Simulation summary

defect chalcopyrite cadmium selenogallate [I-4, no. 82] by optB86b-vdW => ρ_calc 5.22 g/cc, energy relative to the most stable decomposition products -16 meV atom⁻¹ [expt.: density = 5.32 g/cm³ (defect chalcopyrite)]
K3BiO4 (potassium bismuth oxide) [P2/c, no. 13] by r2SCAN+rVV10 => ρ_calc 4.78 g/cc, energy relative to the most stable decomposition products -47 meV atom⁻¹, cohesion energy 3.58 eV per atom
CsBa3Pb2F11 [Cm] by r2SCAN => ρ_calc 5.43 g/cc, energy relative to the most stable decomposition products 38 meV atom⁻¹, cohesion energy 4.72 eV per atom
Cs6Al4O9 [R-3m] by PBE => ρ_calc 4.60 g/cc, energy relative to the most stable decomposition products 14 meV atom⁻¹, cohesion energy 4.68 eV per atom
LaRu3B2 [P6/mmm] by r2SCAN => ρ_calc 9.46 g/cc, energy relative to the most stable decomposition products 50 meV atom⁻¹, cohesion energy 6.31 eV per atom, density of states at the Fermi level 0.62 per eV per atom
LaZrSi [I4/mmm] by r2SCAN+rVV10 => ρ_calc 5.66 g/cc, energy relative to the most stable decomposition products 78 meV atom⁻¹, cohesion energy 5.65 eV per atom, density of states at the Fermi level 0.72 per eV per atom
ThGeF8 [P4/nbm, no. 125] by r2SCAN+rVV10 => ρ_calc 5.34 g/cc, energy relative to the most stable decomposition products 66 meV atom⁻¹, cohesion energy 5.20 eV per atom
AcPdBi2 [P4/nmm] by r2SCAN => ρ_calc 10.54 g/cc, energy relative to the most stable decomposition products 19 meV atom⁻¹, cohesion energy 3.83 eV per atom, density of states at the Fermi level 0.66 per eV per atom
MgB2H2F6 [P-3] by r2SCAN => ρ_calc 2.11 g/cc, energy relative to the most stable decomposition products 29 meV atom⁻¹, cohesion energy 4.71 eV per atom
YPaO4 (yttrium protactinium oxide) [P4/mmm, no. 123] by r2SCAN => ρ_calc 8.27 g/cc, cohesion energy 7.66 eV per atom
Sr7Ni5Ga2O20 (strontium nickel gallium oxide) [C2, no. 5] by r2SCAN+U => ρ_calc 5.52 g/cc, energy relative to the most stable decomposition products 36 meV atom⁻¹
intermetallic Ho2MgNi2 [P4/mbm, no. 127] by r2SCAN => ρ_calc 8.00 g/cc, energy relative to the most stable decomposition products 8 meV atom⁻¹, density of states at the Fermi level 0.71 per eV per atom
Tl2MoS4 (thallium molybdenum sulfide) [I-42m, no. 121] by r2SCAN+rVV10 => ρ_calc 5.19 g/cc, energy relative to the most stable decomposition products 72 meV atom⁻¹, cohesion energy 3.83 eV per atom
Th3P4-type La3S4 by r2SCAN => ρ_calc 5.39 g/cc, cohesion energy 5.84 eV per atom, density of states at the Fermi level 0.937 per eV per atom [expt.: density = 5.44 g/cm³ (x-ray), cohesive energy = 6.016 eV per atom]
SrAuSn3 [I4mm] by PBE => ρ_calc 7.42 g/cc, energy relative to the most stable decomposition products 24 meV atom⁻¹, cohesion energy 3.26 eV per atom, density of states at the Fermi level 0.33 per eV per atom
intermetallic YZrBi [P4/nmm, no. 129] by PBE => ρ_calc 8.03 g/cc, energy relative to the most stable decomposition products 24 meV atom⁻¹, cohesion energy 4.89 eV per atom, density of states at the Fermi level 0.93 per eV per atom
LiI·H2O [Amm2, no. 38] by r2SCAN => ρ_calc 2.69 g/cc, cohesion energy 3.23 eV per atom [expt.: LiI(H2O) (phase not stated): density = 3.13 g/cm³]
TlGa4As3S2 [P-4m2] by r2SCAN+rVV10 => ρ_calc 5.61 g/cc, energy relative to the most stable decomposition products 49 meV atom⁻¹, cohesion energy 3.51 eV per atom
AlGeSe [R-3m, no. 166] by r2SCAN+D4 => ρ_calc 4.07 g/cc
ZnInAlO4 (zinc indium aluminum oxide) [P2/m, no. 10] by r2SCAN => ρ_calc 5.75 g/cc, energy relative to the most stable decomposition products 46 meV atom⁻¹, cohesion energy 4.99 eV per atom
TmNi2Ge2 (thulium nickel germanide) [I4/mmm, no. 139] by PBEsol => ρ_calc 9.37 g/cc, density of states at the Fermi level 0.63 per eV per atom
intermetallic AcNi [Cmcm, no. 63] by r2SCAN => ρ_calc 9.05 g/cc, energy relative to the most stable decomposition products 38 meV atom⁻¹, cohesion energy 4.28 eV per atom, density of states at the Fermi level 0.82 per eV per atom
intermetallic NiRhIr2 [P4/nmm, no. 129] by r2SCAN => ρ_calc 17.06 g/cc, energy relative to the most stable decomposition products 23 meV atom⁻¹, cohesion energy 6.09 eV per atom, density of states at the Fermi level 1.07 per eV per atom
BaSrFe2O6 (barium strontium iron oxide) [R-3m, no. 166] by r2SCAN+U => ρ_calc 5.71 g/cc, energy relative to the most stable decomposition products 31 meV atom⁻¹, density of states at the Fermi level 0.10 per eV per atom